First-principles data

[r²SCAN] Na3LiFeH6 (space group R-3m, #166): effective mass of conduction electrons within the a–b plane = 1.0 m_e, effective electron mass in the c direction = 0.87 m_e
[r²SCAN+rVV10] C10H20O2Si (space group P-1, #2): effective electron mass at 17° to the [101] direction = 1.1 m_e, effective electron mass at 26° to the [10−1] direction = 1.4 m_e, effective mass of electrons (11° from the normal to the a–c plane) = 2.5 m_e
[r²SCAN+U] Lu2FeTiO6 (space group P-1, #2): conduction-band effective mass at 18° from the normal to the (001) plane = 2.5 m_e, effective electron mass at 2° to the [110] direction = 4.9 m_e, effective electron mass at 18° to the [1−10] direction = 7.7 m_e
[r²SCAN] CaBi6V4O20 (space group P-1): effective electron mass at 11° to the [10−1] direction = 2.0 m_e, effective electron mass at 27° to the [111] direction = 4.8 m_e, effective electron mass at 12° to the [1−11] direction = 5.4 m_e